Simulation summary

- rock-salt LaS (space group Fm-3m): r2SCAN+rVV10 ρ_calc 5.63 g cm⁻³, ΔE vs. competing phases -146 meV per atom, atomisation energy per atom 6.12 eV per atom, Fermi-level density of states 0.57 per eV per atom [expt.: density = 5.75 g/cm³ (293 K), cohesive energy = 281 kcal/mol (298 K)]
- Ag1 Bi2 Y1 (space group P4/nmm): r2SCAN+rVV10 ρ_calc 9.84 g cm⁻³, ΔE vs. competing phases 36 meV per atom, atomisation energy per atom 3.69 eV per atom, Fermi-level density of states 0.36 per eV per atom